First-principles data

## monoclinic PdAu5Ga4 (C2/m)
r²SCAN results
formation energy: -0.24 eV/atom

## tetragonal MgAuZn (I4mm)
r²SCAN results
formation energy: -0.37 eV/atom

## monoclinic Sr8Sn2Ge (C2/m)
r²SCAN results
formation energy: -0.49 eV/atom

## tetragonal Ir2InGa (P4/mmm)
r²SCAN results
formation energy: -0.31 eV/atom

## monoclinic Ag6OF4 (Cc)
r²SCAN results
formation energy: -0.84 eV/atom

## Ti4Mn3Au (P4/mmm)
r²SCAN results
formation energy: -0.22 eV/atom

## orthorhombic Ba2Rh3 (Fdd2)
r²SCAN results
formation energy: -0.17 eV/atom

## hexagonal Sc3Au4Ge2 (P-62m)
r²SCAN results
formation energy: -0.75 eV/atom

## tetragonal CeMn2Ge4O12 (P4/nbm)
r2SCAN+U results
formation energy: -2.25 eV/atom

## monoclinic CaLaTi2O6 (Pc)
r2SCAN+U results
formation energy: -3.52 eV/atom

## monoclinic Ba3NI3 (C2/m)
r2SCAN+rVV10 results
formation energy: -1.71 eV/atom

## Ra4Au3 (C2/m)
r²SCAN results
formation energy: -0.62 eV/atom

## MoZn7 (Fm-3m)
r²SCAN results
formation energy: -0.02 eV/atom

## tetragonal Mg5Zn2In (I4/mcm)
r²SCAN results
formation energy: -0.07 eV/atom

## Sc4As3P (Cmmm)
r²SCAN results
formation energy: -1.61 eV/atom

## trigonal LaZrNi2As2 (P-3m1)
r²SCAN results
formation energy: -1.05 eV/atom

## orthorhombic HoFe6Ga6 (Immm)
r²SCAN results
formation energy: -0.28 eV/atom

## monoclinic MgCu3Al9 (C2/m)
r²SCAN results
formation energy: -0.07 eV/atom

## hexagonal titanium digermanide (TiGe2) (P6_222)
r²SCAN results
formation energy: -0.38 eV/atom

## orthorhombic Pd5Pt4Zn (Pmmm)
r²SCAN results
formation energy: -0.14 eV/atom

## C13H10F3NO2 (P-1)
r2SCAN+rVV10 results
formation energy: -0.41 eV/atom

## orthorhombic Ti6CrRu5 (Immm)
r²SCAN results
formation energy: -0.68 eV/atom

## orthorhombic La2PuN4 (Pbam)
r²SCAN results
formation energy: -1.42 eV/atom

## NbFeRhPt (Pmmm)
r²SCAN results
formation energy: -0.48 eV/atom